Ca-Mg-Tl compound CaMgTl2 [Fm-3m, cubic], wavelength: 555, thickness: 10 | PBEsol, for the best-conducting or the mean polarisation (remark: above a zero of ε1 at 2.73 eV that is too damped to count) | lowest plasmon resonance energy (max-conductivity or avg. polarization) 10.55 eV